DFT results

formula; space group; case; method; remark; result
beta-Si3N4; P63/m; B on Si's site next to a vacancy of N, on the N site with 3 Si neighbours at a mean 1.73 Å, net spin 0 μB at charge 0 and 1 μB at charge -1; HISS + one-dimensional multiphonon theory with HSE06 coupling; "one charge is never the lowest (negative U); from an extrapolated curve; such values missed their lab check badly, and real capture can be far faster"; electron capture cross section by direct multiphonon emission at room temperature for the defect in charge state 0 5.3e-16 cm²
monoclinic HfO2; P21/c; N on O's site next to N on O's site, on the O site with 3 Hf neighbours at a mean 2.08 Å and the O site with 3 Hf neighbours at a mean 2.08 Å, net spin 1 μB at charge +1 and 0 μB at charge 0; HISS + one-dimensional multiphonon theory with HSE06 coupling; "it has rearranged away from the named sites; one charge is never the lowest (negative U); other routes probably dominate; such values missed their lab check badly, and real capture can be far faster"; electron capture cross section by direct multiphonon emission at room temperature for the defect in charge state +1 1.1e-22 cm²
cubic Y2O3; Ia-3; Sn substitutional on Y (SnY), Y site, CN = 6 (O), d_avg = 2.28 Å, M = 0 μB (q = +1), 1 μB (q = 0); HISS + one-dimensional multiphonon theory with HSE06 coupling; "one charge is never the lowest (negative U); from an extrapolated curve; near or past the s-wave limit, so it only shows fast capture; such values missed their lab check badly, and real capture can be far faster"; electron capture cross section by direct multiphonon emission at room temperature for the defect in charge state +1 4.2e-12 cm²
4H-SiC; -; Ge–Ti defect pair (GeSi–TiSi), at the h site of Si and the k site of Si, spin moment 0 μB in charge state 0 and 1 μB in charge state -1; DD-r²SCAN + one-dimensional multiphonon theory with HSE06 coupling; "the pair isn't bound at some charges; such values missed their lab check badly, and real capture can be far faster"; electron capture cross section by direct multiphonon emission at room temperature for the defect in charge state 0 9.4e-17 cm²